Simulation summary

| Compound | Space group | Functional | Shear modulus [GPa] | Young modulus [GPa] |
|---|---|---|---|---|
| TaMn | Pm-3m | r2SCAN | 129 | 332 |
| K2SrCd2O4 | C2/m | r2SCAN | 27 | 70 |
| trigonal indium vanadium telluride In$_{2}$VTe$_{4}$ | No. 164 | r2SCAN+rVV10 | 15 | 39 |
| monoclinic Cs$_{2}$GeSe$_{3}$ | No. 12 | r2SCAN+rVV10 | 7 | 17 |
| Al4SbAs3 | P-43m | r2SCAN+rVV10 | 41 | 102 |
| tetragonal CuIn$_{3}$Sb$_{2}$Te$_{2}$ | No. 115 | r2SCAN+rVV10 | 22 | 56 |
| hexagonal HfMn$_{2}$ intermetallic | No. 194 | r2SCAN | 91 | 207 |
| Ruddlesden–Popper Sr3V2O7 | I4/mmm | r2SCAN+U | 77 | 197 |